According to HSE06-D3(BJ), the band of the bend of OH bonded to Hf and Si (the lower in wavenumber of 2 such; one mode per cell) at the reacting site after the step (O)2HfCl2* + H2O → (O)2HfCl(OH)* + HCl (earlier: HfCl4 binds at O-H and loses Cl as HCl, then the grafted group loses Cl as HCl to another O-H) on amorphous SiO2 with 4.1 OH per nm² (1.5 nm² cell) (remark: not checked against measurements; one small patch, and a learned potential made the glass; the product may have lower forms; less sure, as it couples to atoms that were held) has a per-cell infrared absorption intensity for light polarized normal to the surface of 14 km/mol.

According to GGA-PBEsol, the band of the N-H stretch of weakly hydrogen-bonded NH bonded to two Si (one mode per cell) at the reacting site after the step N-H* + SiMe3(NMe2) → N-SiMe3* + HNMe2 on (2×1)-reconstructed Si(100) surface with each dimer capped by one NH2 and one H and all NH2 on the same side of the row (cell covering 1.2 square nanometres) (remark: not checked against measurements; the product may have lower forms) has a per-cell infrared absorption intensity for light polarized normal to the surface of 0.9 km/mol.